Computed values

MoTi₂Ge₆(001) (#21), t_film = 20.1 Å; hybrid DFT (HSE06); theoretical band-gap energy: 0.00 eV
LiBa3Ru2O9 (P-3m1); PBEsol+DMFT; largest persistent d-electron local moment in the paramagnet: 1.405 Bohr magnetons; largest instantaneous d-shell magnetic moment: 2.105 Bohr magnetons
MoPt5Cu4 (P4/mmm); EAM (force field); elastic stiffness c44: 76.82 GPa; isotropic Poisson ratio (VRH): 0.383; polycrystalline longitudinal sound velocity: 3.984 km s⁻¹; polycrystalline transverse sound velocity: 1.737 km s⁻¹; θD^el: 245.9 K
AgAu₅Ba₈ (#82), neutral antisite Ag on the Au sublattice (Ag_Au) (site 1 of 2), 28-site supercell; OFR2; near-Fermi-level density of states (DOS, window half-width ≈ 0.4 eV): 0.821 states/eV per atom
CoRb₂Se₂ (#72); SOGGA11 (remark: not the ground state); maximum atom-resolved spin moment: 2.276 Bohr magnetons
Ni₂Sc₃Mg₂(110) (#65), t_film = 7.2 Å; DFT (PBEsol); near-Fermi-level density of states (DOS, window half-width ≈ 0.2 eV): 1.243 states/eV per atom; spin polarization P close to the Fermi level: 5.80 %; maximum atom-resolved spin moment: 0.241 Bohr magnetons
SnSi3Ge2C2 (Pm); hybrid DFT (HSE06) (remark: doubtful); near-Fermi-level density of states (DOS, window half-width ≈ 0.4 eV): 0.224 states/eV per atom
AgCd2InS4 (I-42m), Pb substituting for In, 1 in 5; DFT (r2SCAN); substitution energy E_sub: 1.65 eV
Sn₅Ga₃Ba₂ (#21), substitutional Sb on the Sn site (Sb_Sn) (site 1 of 4), 1 in every 15 substituted; DFT (PBEsol); substitution energy E_sub: -0.12 eV
GaMg₃Ca₂ (#166), neutral antisite Ga on the Mg sublattice (Ga_Mg), relative to the pure elements, supercell of 24 atoms; DFT-LDA (remark: doubtful: it includes the strain energy of another functional's geometry); ΔEf: -0.42 eV
In₄AgRh₅(101) (#123), t_film = 12.5 Å; optB88-vdW; near-Fermi-level density of states (DOS, window half-width ≈ 0.2 eV): 0.579 states/eV per atom
NiPt₂Fe, (100)-oriented film, with a thickness of about 9 Å; rev-vdW-DF2; WF: 5.26 eV